Simulation summary

formula	space group	system	method	remark	result
Si(001)-(2×1), bare except at the reaction site	-	reaction H* + H* → H2(g) (recombinative desorption) at facing atoms of two dimer rows (Ge-H and Ge-H), lateral cell area of 2.36 nm²	transition-state theory on rev-vdW-DF2//r2SCAN+rVV10	r2SCAN+rVV10 missed its lab check on barriers; a bare dimer is flat rather than buckled in some state; a state with two lone dangling bonds may have a lower, spin-polarized form	log10 of the rate constant of crossing the barrier in s⁻¹ (400 °C) 2.0; log10 of the rate constant of crossing the barrier in s⁻¹ (600 °C) 4.7; log10 of the rate constant of crossing the barrier in s⁻¹ (800 °C) 6.3; log10 of the rate constant of crossing the barrier in s⁻¹ (1000 °C) 7.5
Au	-	Hf at a substitutional site (Hf_Au)	DFT (r2SCAN)	the same calculation in PBEsol missed its lab check	isotropic principal value of the elastic dipole (positive if it expands the crystal) 2.5 eV
amorphous In-Ga-Zn oxide (In:Ga:Zn = 3:1:1)	-	O atom (bonded to 1 In and 2 Ga; 3.65 Å from the defect) at interstitial H (charge -1; as a hydroxyl; nearest metals Zn at 2.3 Å, Zn at 2.5 Å, In at 2.5 Å, In at 2.8 Å and Ga at 3.0 Å)	HSE06 on r2SCAN geometries	such values missed their lab check; a learned potential made the glass; metals trap two of the electrons, and in HSE06 such forms are almost never as stable as charge +1; includes a lasting rearrangement of the glass	quadrupole coupling C_Q of ¹⁷O 4.23 MHz
InGaZnO4 in the amorphous phase	-	metal atom (of those within 4 Å) whose 1s level changes most at interstitial H (charge +1)	LAK ΔSCF on r2SCAN geometries	not checked against measurements; a learned potential made the glass; some sites include a lasting rearrangement of the glass	scatter (1σ) of the core-level Ga 2p binding-energy shift (over 25 sites where that is Ga) 0.23 eV; scatter (1σ) of the core-level In 3d binding-energy shift (over 11 sites where that is In) 0.24 eV
interstitial H near the interface of SiO2 on Si(111)	-	0.1 Å into the amorphous SiO2 from interface 2, bonded to 2 Si at charge +1, bonded to 1 Si at charge -1	hybrid DFT (HSE06)	one site in one model; a metastable level; this method missed its lab check	transition level above valence band of amorphous SiO2 (0/-1) 4.51 eV; transition level below conduction band of amorphous SiO2 (0/-1) 2.96 eV
prereaction complex for gas-phase formation of MoO2(OOH)Br and HBr from MoO2Br2 and H2O2 by protonolysis	-	singlet state	ωB97M-V//ωB97X-D3(BJ)	not checked against measurements	enthalpy at 298 K relative to the separated reactants -35.3 kJ/mol
an extra Rh atom in amorphous Cu50Zr50	-	relaxed from the largest voids, mean over sites	DFT (r2SCAN)	not checked against measurements; a learned potential made the glass; other atoms move most in some hops	solution energy at the easiest hop's saddle (against bulk Rh) -0.40 eV
yttrium–lanthanum neutral-atom pair in isolation	-	stationary La atom bombarded by Y at the stated lab energy, classical treatment, repulsive wall only, lowest state found	scalar-relativistic r2SCAN	not checked against measurements	nuclear stopping cross section (at 164 eV) 442 eV Å²; nuclear stopping cross section (at 492 eV) 831 eV Å²; nuclear stopping cross section (at 1640 eV) 1490 eV Å²; nuclear stopping cross section (at 4920 eV) 2400 eV Å²
*MoF5 + *Si → *MoF4 + *SiF on Mo(110)	-	-	harmonic transition-state theory on optB88-vdW//rev-vdW-DF2	the same calculation in rev-vdW-DF2 missed its lab check on barriers	log10 of the forward rate constant in s⁻¹ (200 °C, per site at unit coverages) 5.4; log10 of the forward rate constant in s⁻¹ (300 °C, per site at unit coverages) 6.8; log10 of the forward rate constant in s⁻¹ (400 °C, per site at unit coverages) 7.7; log10 of the backward rate constant in s⁻¹ (300 °C, per site at unit coverages) -0.7
second intermediate in the aqueous cleavage of the Si-O bond of Si(OH)2-O in the ring Si(OH)2O(Si(OH)2O)3 (a cluster model of SiO2) by HF2⁻	-	3 further explicit waters, etchant at 1 mol/L, associative path; at this point: adduct	B3LYP-D4/C-PCM	-	Si-O distance (bond to the leaving group) 1.782 Å; Si-F distance (new bond) 1.773 Å; angle between the new bond and the bond to the leaving group 177 degrees
polar orthorhombic ZrO2 containing Si on 6.25% of cation sites and uncompensated V_O on 3.12% of O sites	-	unstressed, one Zr30Si2O62 special quasi-random structure, single-domain, long axis labelled 1, positive 3 along the polarization relative to the fluorite parent phase	DFT (r2SCAN)	not checked against measurements	piezoelectric constant d33 -2.0 pm/V; piezoelectric constant d31 -3.7 pm/V; piezoelectric constant d32 -1.5 pm/V; piezoelectric constant d15 -3.4 pm/V; piezoelectric constant d24 9.4 pm/V; piezoelectric constant d33,f of a clamped film (along c) -3.51 pm/V
*CH3C(C)CHC(C)CH3 + *O → *CH3C(C)CHC(C)CH2 + *OH on Ru(0001)	-	-	RPBE//rev-vdW-DF2	the barrier may be too low, as DFT didn't follow the whole path	activation barrier from the separately adsorbed reactants 1.52 eV
a single Co adatom on Al(111)	-	-	transition-state theory on PBEsol with r2SCAN+rVV10's prefactor	the same calculation in r2SCAN+rVV10 missed its lab check on barriers; functionals disagree on its spin	rate per path of hopping in the easiest direction (25 °C) 1.2e+09 s⁻¹; rate per path of hopping in the easiest direction (100 °C) 5.9e+09 s⁻¹; rate per path of hopping in the easiest direction (250 °C) 3.7e+10 s⁻¹; rate per path of hopping in the easiest direction (400 °C) 1e+11 s⁻¹
glassy AlF3	-	reaction Al(C2H5)* + F* + C2H6(g) → Al(C2H5)2* + HF(g) at a top Al atom (originally bonded to 5 F), A = 1.39 nm² per surface cell	r2SCAN+rVV10	not checked against measurements; a state may be metastable; one site of one small amorphous model	reaction energy of the ligand's uptake 3.20 eV
SiH(NMe2)3 adsorbed on α-cristobalite SiO2(101) with 4.9 Si-CH3 per nm²	-	molecular adsorption, coverage 0.61 nm⁻²	r2SCAN+rVV10	-	net Bader charge on the adsorbate 0.02 e; vacuum level shift on adsorption -0.16 eV
Ti5Si3	P63/mcm, No. 193	Ag impurity, chemical potentials bounded by the elemental phases or spontaneous vacancy formation, competing compounds not considered	RPBE on r2SCAN geometries	the same calculation in r2SCAN missed its lab check	equilibrium activation energy of diffusion by Ti vacancies, from its most stable site (Ti-rich) 5.96 eV; equilibrium activation energy of diffusion by Ti vacancies, from its most stable site (Si-rich) 3.79 eV
gaseous Fe(chd)(CO)	-	name: carbonyl(1,3-cyclohexadiene)iron	ωB97M-V//ωB97X-D3(BJ)	not checked against measurements; spin-contaminated	adiabatic electron affinity 0.73 eV
amorphous Al2O3 with 7.2 OH per nm²	-	reaction Mo(C6H6)2 → Mo(C6H6)* + C6H6 at a full inhibitor layer of aniline (bound by aniline + OH* → C6H6N* + H2O; 4.5 per nm²), 1.11 nm² cell	rev-vdW-DF2//r2SCAN+rVV10	not checked against measurements; a structure isn't fully relaxed; a surface atom is drawn up, over an unknown barrier; from a constrained structure, not a true saddle; one patch of a glass that a learned potential made; the slab has a lower form	transition-state energy (relative to the separated reactants) 9.03 eV; activation barrier (from the adsorbed state) 9.53 eV; shift of the transition-state energy by the inhibitor (inhibited less uninhibited surface, each at its best site) 7.97 eV
amorphous In-Ga-Zn oxide (In:Ga:Zn = 1:3:2)	-	Ga atom (bonded to 4 O; 3.74 Å from the defect) (the lower in coupling of 2 such) at an O vacancy (charge 0; the missing O was bonded to 3 Ga; nearest metals Ga at 1.4 Å, Ga at 1.7 Å, Ga at 2.1 Å, Ga at 3.5 Å and Ga at 3.5 Å)	DFT (r2SCAN)	such values missed their lab check; a learned potential made the glass; the sign means little, as η is near 1	quadrupole coupling C_Q of ⁷¹Ga -21.4 MHz; field-gradient asymmetry η 0.90
AlRu	Pm-3m, No. 221	relaxed [111] tensile loading at a fixed hydrostatic pressure of −2 GPa, stress and strain measured from equilibrium at that pressure	DFT (r2SCAN)	run without spin, though a magnetic state lies lower at the highest stress	stiffness of the softest long-wavelength acoustic wave (at 10% tensile strain) 54.2 GPa; stiffness of the softest long-wavelength acoustic wave (at 12.5% tensile strain) 38.4 GPa
Si	Fd-3m	ordered alloy with B on 1 of 16 Si sites, neutral Si15B cell of symmetry F-43m, in tension along [111], other stresses relaxed	DFT (r2SCAN)	-	strain energy (at 1% tensile strain) 1.0 meV/atom; strain energy (at 2.5% tensile strain) 6.1 meV/atom; strain energy (at 5% tensile strain) 24.4 meV/atom; strain energy (at 7.5% tensile strain) 54.4 meV/atom; strain energy (at 10% tensile strain) 95.4 meV/atom; strain energy (at 12.5% tensile strain) 145.5 meV/atom
In-Ga-Zn oxide (amorphous, 3:1:2 metal atomic ratio)	-	O atom (neighbours Ga at 1.86 Å (which has 3 O), Zn at 1.89 Å (4 O), In at 2.12 Å (5 O); 2.38 Å from the defect) at an O vacancy holding one H (charge -1; as H on metal; the missing O was bonded to 2 In and 1 Ga; nearest metals In at 2.0 Å, In at 2.3 Å, Ga at 2.4 Å, Ga at 3.0 Å and Zn at 3.5 Å)	r2SCAN ΔSCF	not checked against measurements; a learned potential made the glass; metals trap two of the electrons, and in HSE06 such forms are almost never as stable as charge +1; without the cell's charged background, about 0.2 eV higher per unit of positive charge	core-level O 1s binding-energy shift (relative to its element's mean in the defect-free film) -0.40 eV
dissociative electron ionisation of an isolated TiOI molecule giving neutral TiO, I⁺ and 2 outgoing electrons	-	-	PBE0-D3(BJ)//ωB97X-D3(BJ)	not checked against measurements; includes a large, rough spin-orbit shift	thermochemical threshold energy at 0 K 13.60 eV
ZrSi2	Cmcm	Al on Si's site, the 4c Si site whose nearest neighbor is Si at 2.39 Å	PBEsol + defect scattering theory	not checked against measurements	residual resistivity in the dilute limit (averaged over directions) 3.29 μΩ cm per at.%
W(100) with one W atom 1.5 Å below the surface replaced by As	-	relaxed As position: off-site	rev-vdW-DF2	metastable, as the impurity lies over 1 eV lower away from the site	height of As above the clean surface's top atoms -0.85 Å; displacement of As from the lattice site 0.85 Å; distance from As to the nearest W 2.51 Å; Bader charge of As -0.67 e; largest displacement of a host atom 0.73 Å
gas-phase reaction Sr(dmp)2 → Sr(dmp) + dmp	-	dmp: 3-dimethylaminopropyl	ωB97M-V//PBE0-D3(BJ)	not checked against measurements	bond dissociation enthalpy at 298 K 255.1 kJ/mol; Gibbs energy of reaction at 298 K and 1 bar 195 kJ/mol; Gibbs energy of reaction at 500 K and 1 bar 151 kJ/mol; Gibbs energy of reaction at 700 K and 1 bar 107 kJ/mol
INT2 for Y–O bond cleavage in Y(OH)F(H2O)-OY(OH)2(H2O) (Y2O3 cluster model) by aqueous HF2⁻	-	3 further explicit waters, etchant at 1 mol/L, a path on which the metal first binds the new group; at this point: with the bond whole and a new group other than water on the metal	ωB97M-V/SMD//B3LYP-D4	-	Y-O Wiberg bond order (bond to the leaving group) 0.40; intrinsic atomic orbital charge on the central Y 1.45 e; intrinsic atomic orbital charge on the leaving O -0.86 e
solid W(dmamp)2(NtBu)2	-	molecular solid, space group: P-1, formula units per primitive cell: 2	r2SCAN-D4//rev-vdW-DF2	the same calculation in rev-vdW-DF2 missed its lab check on differences between like compounds	static sublimation energy (no vibrations) 114.8 kJ/mol; sublimation enthalpy at 298 K 111.0 kJ/mol; D4 dispersion part of the static sublimation energy 85.2 kJ/mol
bare (100) face of TiN	-	reaction MoCp2H2 → C10H11Mo* + H* (by C-H scission, with the H going to the surface's N; MoCp2H2 = bis(cyclopentadienyl)dihydridomolybdenum), slab cell with a surface area of 1.16 nm²	RPBE//r2SCAN+rVV10	r2SCAN+rVV10 missed its lab check on barriers; a higher saddle may lie on the way; crowded by its periodic images; the adsorbed molecule has a nearly broken bond	activation barrier (from the adsorbed state) 1.38 eV
COH(ads) on the mixed Sc–Si termination of ScSi(010) (unit cell edges c < a < b)	-	-	rev-vdW-DF2	the program warned about an electronic state; some starts fell apart, so it may be short-lived	net Bader charge on the adsorbate -1.94 e; work function change on adsorption (one adsorbate per 1.16 nm²) -0.09 eV; highest harmonic wavenumber of the adsorbate 3659 cm-1
ZrO2:Ti (Pca2₁, Ti on 6.25% of cation sites)	-	in-plane cell vectors of the polar phase's (001) plane scaled by -3% biaxial strain, own orientation of lowest energy, one special quasi-random Zr30Ti2O64 cell	HSE06 on r2SCAN+rVV10 geometries	not checked against measurements	calculated band gap (counting any defect levels) 4.76 eV
O3 on chlorinated monoclinic HfO2(-111) with 2.3 singly coordinated (terminal) and 6.9 bridging Cl per nm²	-	coverage 0.76 per nm², reacted: split into O2Cl (with Cl from the surface, unbound) and O (on Hf), 1 O-O bond opened	r2SCAN+rVV10	not checked against measurements; other products may be lower	reactive adsorption energy from the gas (negative if exothermic) -0.48 eV